Q: What does r²SCAN give for CuCoHf<sub>6</sub> in I4/mmm?
A: The average Bader charge of Hf is 0.44 e, the average Bader charge of Co is -1.37 e and the average Bader charge of Cu is -1.26 e.

Q: What does r²SCAN give for CuNi<sub>2</sub>B in C2/m?
A: The average Bader charge of Ni is 0.05 e, the average Bader charge of Cu is 0.07 e and the average Bader charge of B is -0.18 e.

Q: What does r2SCAN+rVV10 give for LiK<sub>2</sub>GeBr<sub>5</sub> in Cmc2<sub>1</sub>?
A: The average Bader charge of K is 0.85 e, the average Bader charge of Li is 0.89 e, the average Bader charge of Ge is 1.01 e and the average Bader charge of Br is -0.72 e.

Task: estimate the r2SCAN+rVV10 result for IrI3 in C2/m.
Answer: average Bader charge of Ir 0.17 e and average Bader charge of I -0.06 e

Task: estimate the r2SCAN+rVV10 result for tantalum diselenide (TaSe<sub>2</sub>) in R-3m.
Answer: average Bader charge of Ta 1.72 e and average Bader charge of Se -0.86 e

Q: What does r2SCAN+U give for CuMnAm2O6 in P21/c?
A: The average Bader charge of Cu is 1.14 e, the average Bader charge of Mn is 1.93 e, the average Bader charge of Am is 2.15 e and the average Bader charge of O is -1.23 e.

Q: What does r2SCAN+U give for Co<sub>2</sub>CdMgF<sub>8</sub> in Cmmm?
A: The average Bader charge of Mg is 1.80 e, the average Bader charge of Cd is 1.52 e, the average Bader charge of Co is 1.56 e and the average Bader charge of F is -0.80 e.

Q: What does r²SCAN give for Y<sub>3</sub>NS<sub>3</sub> in P2<sub>1</sub>/c?
A: The average Bader charge of Y is 2.03 e, the average Bader charge of N is -1.83 e and the average Bader charge of S is -1.42 e.

Q: What does r²SCAN give for Zn<sub>3</sub>AuPtRhZr<sub>3</sub> in P-6?
A: The average Bader charge of Zr is 1.68 e, the average Bader charge of Rh is -1.73 e, the average Bader charge of Pt is -1.87 e, the average Bader charge of Au is -1.31 e and the average Bader charge of Zn is -0.04 e.

Q: What does r2SCAN+U give for lithium manganese orthosilicate (Li<sub>2</sub>MnSiO<sub>4</sub>) in Pc?
A: The average Bader charge of Li is 0.90 e, the average Bader charge of Mn is 1.48 e, the average Bader charge of Si is 3.30 e and the average Bader charge of O is -1.64 e.

Task: estimate the r2SCAN+rVV10 result for CsLiBi2Se4 in Cmcm.
Answer: average Bader charge of Cs 0.78 e, average Bader charge of Li 0.87 e, average Bader charge of Bi 1.18 e and average Bader charge of Se -1.00 e

Task: estimate the r2SCAN+rVV10 result for Bi<sub>3</sub>Ca in Cmcm.
Answer: average Bader charge of Ca 1.36 e and average Bader charge of Bi -0.45 e

Q: What does r²SCAN give for AuNi<sub>2</sub>La<sub>4</sub> in Cc?
A: The average Bader charge of La is 1.10 e, the average Bader charge of Ni is -1.42 e and the average Bader charge of Au is -1.59 e.

Task: estimate the r2SCAN+rVV10 result for Sm<sub>3</sub>CeRb<sub>3</sub>S<sub>8</sub> in R-3m.
Answer: average Bader charge of Rb 0.82 e, average Bader charge of Ce 1.97 e, average Bader charge of Sm 1.96 e and average Bader charge of S -1.29 e

Task: estimate the r2SCAN+rVV10 result for HfPu<sub>2</sub>Rb<sub>3</sub>S<sub>6</sub> in C2/m.
Answer: average Bader charge of Rb 0.79 e, average Bader charge of Pu 1.70 e, average Bader charge of Hf 2.21 e and average Bader charge of S -1.33 e

Q: What does r²SCAN give for PdNbS<sub>2</sub> in P6<sub>3</sub>/mmc?
A: The average Bader charge of Pd is 0.18 e, the average Bader charge of Nb is 1.56 e and the average Bader charge of S is -0.87 e.

Q: What does r²SCAN give for KRbH<sub>2</sub>Cl<sub>4</sub> in I422?
A: The average Bader charge of Rb is 0.87 e, the average Bader charge of K is 0.88 e, the average Bader charge of H is 0.42 e and the average Bader charge of Cl is -0.65 e.

Task: estimate the r2SCAN+rVV10 result for PtAgTe<sub>4</sub> in P2/m.
Answer: average Bader charge of Ag 0.11 e, average Bader charge of Pt -0.45 e and average Bader charge of Te 0.08 e

Task: estimate the r²SCAN result for W<sub>4</sub>Hf<sub>9</sub>As in P6<sub>3</sub>/mmc.
Answer: average Bader charge of Hf 0.91 e, average Bader charge of W -1.55 e and average Bader charge of As -2.01 e

Q: What does r²SCAN give for La2Pt in Pnma?
A: The average Bader charge of La is 1.15 e and the average Bader charge of Pt is -2.31 e.

Task: estimate the r²SCAN result for Sr<sub>2</sub>V<sub>2</sub>O<sub>13</sub>Se<sub>3</sub> in P2<sub>1</sub>/c.
Answer: average Bader charge of Sr 1.71 e, average Bader charge of V 2.27 e, average Bader charge of Se 2.09 e and average Bader charge of O -1.09 e

Q: What does r²SCAN give for IrRu<sub>2</sub>V in Ama2?
A: The average Bader charge of V is 1.24 e, the average Bader charge of Ru is -0.25 e and the average Bader charge of Ir is -0.74 e.

Q: What does r²SCAN give for MnPt12Cu3 in P4/mmm?
A: The average Bader charge of Mn is 1.14 e, the average Bader charge of Pt is -0.22 e and the average Bader charge of Cu is 0.51 e.

Task: estimate the r²SCAN result for Na2YIO6 in P21/c.
Answer: average Bader charge of Na 0.89 e, average Bader charge of Y 2.29 e, average Bader charge of I 3.73 e and average Bader charge of O -1.30 e